r2SCAN predicts that monoclinic Sr4CuAg3Zn2 (space group Cm, #8) ((001)-plane biaxial strain: +1%) has a unit cell dimension a of 7.719 Å, a lattice parameter b of 9.751 Å, a unit-cell parameter c of 7.594 Å, a density ρ of 5.326 g/cm^3, a mean nearest-neighbour (NN) spacing of 2.849 Å and a shortest bond length from Sr to its first coordination sphere of 3.252 Å. r2SCAN gives hexagonal HfMnC (space group P-62m, #189) ((0001)-plane biaxial strain: -0.8%) a unit cell dimension a of 6.059 Å, a unit-cell parameter c of 3.094 Å, a density ρ of 12.43 g/cm^3, a mean nearest-neighbour (NN) spacing of 2.268 Å, a shortest bond length from Mn to its first coordination sphere of 2.124 Å and a distance from Mn to its farthest first-shell neighbor of 2.646 Å.